Simulation summary

## Rh2NbSn (I4/mmm)
DFT (PBE) results
volume: 16.4 Å3/atom